Computed values

With HSE06 ΔSCF on r²SCAN+rVV10 geometries, we obtain for a Cl atom (in AlClHO; bonded to Al) of the adsorbed product of the step O-AlCl2* + H2O → O-AlCl(OH)* + HCl (earlier: AlCl3 monomer binds at O-H and loses Cl as HCl) on a-InGaZnO4 functionalized with OH at 6.9 groups/nm² (adsorbed at an areal density of 0.86/nm²) (remark: its lab check passed, but had no case like this; one small patch, and a learned potential made the glass; the surface is metastable, as it has a lower form; the product may have lower forms) a Cl 2p3/2 binding energy (referenced to the vacuum level of the adsorbate-free surface, calibrated to one measured line) of 203.57 eV.
Calculations on Hf(OMe)4 adsorbed on amorphous SiO2 with 4.1 OH per nm² (coverage 0.69 per nm², intact) with r²SCAN+rVV10 (remark: one small patch, and a learned potential made the glass; the surface is metastable, as it has a lower form) yield a surface preparation energy (distortion to the adsorption geometry) of 1.55 eV, a deformation energy of the adsorbate of 0.77 eV, an interaction energy of the strained adsorbate and surface in the distortion/interaction analysis of -3.70 eV and a change in nonlocal dispersion energy on adsorption of -0.75 eV.